DFT results

1. BaZn2AgSi (space group I4mm): PBEsol lowest ω_opt(Γ) (< 0 if imaginary) 80.77 1/cm, 300 K lattice-scattering resistivity in the basal plane 24.70 μΩ cm, c-axis ρe-ph at 300 K 23.75 μΩ cm, electron-phonon coupling constant λ 0.517, mean free path of electrons at 300 K 6.437 nm